{"formula": "Pb3Zr2TiO9", "sg": "Pm", "case": "+1.6% biaxial strain in the (010) plane", "xc": "MACE-MPA-0 (machine-learned potential)", "volume [Å³ per atom]": 15.0}
{"formula": "tetragonal BaO2", "sg": "I4/mmm", "case": "+2% uniaxial strain along [100]", "xc": "WC", "mean electron effective mass [electron masses]": 0.55}
{"formula": "hafnium titanium nitride Hf2TiN3", "sg": "P-3m1, no. 164", "case": "+4.5% (0001) biaxial strain, out-of-plane dimension fixed", "xc": "revTPSS", "density of states within about 0.2 eV of the Fermi level [states/eV per atom]": 0.386}
{"formula": "ZrGe3Si2N8", "sg": "Pm, no. 6", "xc": "MACE-MPA-0 (machine-learned potential)", "formation energy [eV per atom]": -0.57}
{"formula": "zirconium antimonide ZrSb2", "sg": "Fddd, no. 70", "xc": "r2SCAN", "density of states within about 0.2 eV of the Fermi level [states/eV per atom]": 0.615}
{"formula": "tin zinc oxide SnZnO2", "sg": "C2/m, no. 12", "xc": "r2SCAN", "remark": "doubtful", "hole mass (harmonic mean over directions) [m_e]": 1.611}
{"formula": "hafnium tungsten oxide HfWO5", "sg": "I4mm, no. 107", "xc": "PET-OMAD-S (machine-learned potential)", "remark": "without LO-TO splitting", "highest zone-center phonon frequency [cm⁻¹]": 1019}
{"formula": "barium indium niobium oxide Ba2InNbO6", "sg": "P4/mmm, no. 123", "xc": "WC", "computed smallest direct gap [eV]": 1.344}
{"formula": "iron chloride FeCl2", "case": "two-dimensional crystal", "xc": "r2SCAN", "mean distance to the nearest neighbour [Å]": 2.458, "height between the outermost atoms [Å]": 2.768, "lattice constant a [Å]": 3.519, "mean distance from the Cl site to its 3 nearest neighbours [Å]": 2.458}
{"formula": "barium strontium cadmium oxide BaSrCdO3", "sg": "Imm2, no. 44", "xc": "PBEsol", "volume [Å³ per atom]": 17.5}
{"formula": "ZrSiGe2", "sg": "P3m1, no. 156", "xc": "rev-vdW-DF2", "density of states within about 0.2 eV of the Fermi level [states/eV per atom]": 0.452, "mean Fermi velocity [10⁵ m/s]": 2.085}
{"formula": "MnCuInAl", "sg": "P4mm", "xc": "PET-OMat-S (machine-learned potential)", "volume [Å³ per atom]": 15.2}